DFT-r2SCAN predicts that C1 N1 Nb1 Ta1 (space group I-4m2) (remark: doubtful: the cell and its end members may not have kept one structure) has an enthalpy of mixing ΔH_mix from the P4/mmm end members Nb2CN and Ta2CN of -7.770 meV/atom.